Computed values

Task: estimate the r²SCAN+rVV10 result for Rb2BeSnTe4 in Fddd.
Answer: electrons per atom (filled shells, Rb 4p) 6.0, band centre from the valence band top (filled shells, Rb 4p) -11.42 eV, electrons per atom (filled shells, Sn 5s) 1.3, band centre from the valence band top (filled shells, Sn 5s) -7.80 eV, electrons per atom (filled shells, Sn 5p) 2.3 and electrons per atom (filled shells, Te 5s) 1.7

Q: What does r²SCAN give for La4Sn2O in I4/mmm?
A: The permittivity at 633 nm (ε1) is 3.6 and the permittivity at 633 nm (ε2) is 12.